DFT results

Ba$_2$Bi$_2$Zn [Ibam], ε$_{biax}$ = -1.5% in the (010) plane / DFT-PBE / d$_{max}$ from Zn to its first coordination shell: 2.878 Å / strain perpendicular to the (010) plane: 0.717 %
MgO$_4$SiZn [Imma], ε$_{biax}$ = -1.6% in the (001) plane / DFT-PBEsol / d$_{max}$ from Zn to its first coordination shell: 2.176 Å / strain perpendicular to the (001) plane: 1.760 %
CdZnW2O8 [P2], -1.2% uniaxial strain along [100] / DFT-PBEsol / d$_{max}$ from Zn to its first coordination shell: 2.292 Å / average transverse strain: 0.426 %
ordered Cd$_{0.25}$Mg$_{0.5}$Zn$_{0.25}$O [Amm2], ε$_{biax}$ = -2.4% in the (001) plane / DFT-PBEsol / d$_{max}$ from Zn to its first coordination shell: 2.008 Å / strain perpendicular to the (001) plane: 2.390 %
NiZnSn8 [C222], -0.75% biaxial strain in the (100) plane / DFT-PBE / d$_{max}$ from Zn to its first coordination shell: 2.941 Å / strain perpendicular to the (100) plane: 0.758 %
MgO$_3$Zn$_2$ [Cm], +2% uniaxial deformation along [010] / DFT-PBE / d$_{max}$ from Zn to its first coordination shell: 2.025 Å / average transverse strain: -0.722 %
Zn3SO2 [Cmc21] / DFT-PBE / d$_{max}$ from Zn to its first coordination shell: 2.024 Å
MgZnO2 [Pmn21], -2% biaxial strain in the (001) plane / DFT-PBEsol / d$_{max}$ from Zn to its first coordination shell: 1.979 Å / strain perpendicular to the (001) plane: 2.063 %
Zn4SSe2Te [Pmm2], +1% uniaxial strain along [100] / DFT-PBEsol / d$_{max}$ from Zn to its first coordination shell: 2.581 Å / average transverse strain: -0.314 %
ZnSiO3 [Imm2], +2.4% uniaxial strain along [100] / DFT-PBEsol / d$_{max}$ from Zn to its first coordination shell: 2.020 Å / average transverse strain: -0.516 %
HgZnO2 [Cmmm], +2.4% uniaxial strain along [100] / DFT-PBE / d$_{max}$ from Zn to its first coordination shell: 2.020 Å / average transverse strain: -0.707 %
AlEuP$_2$Zn [P2$_1$/m], +1.5% uniaxial deformation along [010] / DFT-PBE / d$_{max}$ from Zn to its first coordination shell: 2.552 Å / average transverse strain: -0.436 %
ordered Mg$_{0.5}$Cd$_{0.25}$Zn$_{0.25}$S [Pm], ε$_{biax}$ = +1.5% in the (010) plane / DFT-PBEsol / d$_{max}$ from Zn to its first coordination shell: 2.376 Å / strain perpendicular to the (010) plane: -1.336 %
Ag6ZnSi [Pmm2], +1.5% biaxial strain in the (001) plane / DFT-PBE / d$_{max}$ from Zn to its first coordination shell: 2.995 Å / strain perpendicular to the (001) plane: -1.418 %
ordered Mg$_{0.5}$Zn$_{0.25}$Hg$_{0.25}$S$_{0.25}$Te$_{0.75}$ [Pmm2], ε$_{biax}$ = -0.5% in the (001) plane / DFT-r2SCAN / d$_{max}$ from Zn to its first coordination shell: 2.632 Å / strain perpendicular to the (001) plane: 0.652 %
AlCdZn [P4mm], -3% uniaxial deformation along [110] / DFT-PBEsol (remark: doubtful) / d$_{max}$ from Zn to its first coordination shell: 2.890 Å